First-principles data

revPBE predicts that a (11-20) slab of NiAs-type SnPt (No. 194) (film thickness 4.1 Å) (remark: doubtful: it includes the strain energy of another functional's geometry) has a surface formation energy of 0.72 J m-2.